HSE06 predicts that the (112) facet of alpha-potassium hydrogen fluoride in I4/mcm (F termination above K2H2F2, from the bulk band edges) has an electron affinity of -0.3 eV.
r2SCAN with HSE06 band edges gives the point defect Li_{Mg} in CdMg2S4Zn in I-42m an emission width at 300 K (electron capture at charge 0) of 0.48 eV.
HSE06 gives the point defect Au_{Hf} in monoclinic hafnium dioxide a transition level above valence band (+1/-1) of 1.29 eV, a transition level below conduction band (+1/-1) of 4.43 eV, a transition level above valence band (-1/-2) of 3.25 eV, a transition level below conduction band (-1/-2) of 2.47 eV, a transition level above valence band (-2/-3) of 3.78 eV and a transition level below conduction band (-2/-3) of 1.94 eV.
r2SCAN+rVV10 with HSE06 band edges gives the point defect Al_{Zn} in Cd3Te4Zn in I-42m a transition level above valence band (+1/0) of 1.70 eV and a transition level below conduction band (+1/0) of 0.01 eV.
r2SCAN predicts that the (010) facet of InIrO6Sr2 double perovskite (O termination above O and SrO, from the bulk band edges) has an ionization energy of 5.1 eV.
DD-RSH-CAM gives the point defect Gd_{Ag} in AgCu2NbSe4 in P-42m (remark: 4f levels left out) a transition level above valence band (+2/+1) of 0.87 eV, a transition level below conduction band (+2/+1) of 1.59 eV, a transition level above valence band (+1/0) of 1.46 eV, a transition level below conduction band (+1/0) of 1.00 eV, a transition level above valence band (0/-1) of 2.31 eV and a transition level below conduction band (0/-1) of 0.16 eV.
r2SCAN predicts that the (10-10) facet of Au5Sr in P6/mmm (half a layer of Au termination above Au) has an outer atoms move out from slab middle (Au) of -0.24 Å.
r2SCAN gives the (001) surface of Pt2ZnAl in P4/mmm (ending in half a plane of Zn over Pt) a tensile surface stress averaged over directions of 0.0 N/m.